Computed values

| Formula | Space group | Functional | min. optical phonon freq. at Γ (imag. as negative) [cm^-1] | Basal-plane resistivity due to electron-phonon scattering at 300 K [micro-ohm cm] | Total EPC strength λ | Average distance an electron travels between collisions at 300 K [nm] |
|---|---|---|---|---|---|---|
| TiTa2Ru5Al2 | No. 123 | DFT (PBEsol) | 57.50 | 9.753 | 0.214 | 20.92 |